First-principles data

Compound; Symmetry; Method; GH [GPa]; E_VRH [GPa]; Voigt-Reuss-Hill Poisson ratio ν_VRH; Longitudinal wave velocity of the polycrystalline aggregate [km s⁻¹]; Polycrystalline transverse sound velocity [km s⁻¹]; Elastic Debye temperature θD [K]
BO4RbTi; F-43m, No. 216; PET-OMat-S (machine-learned potential); 46.19; 122.4; 0.325; 7.549; 3.842; 511.0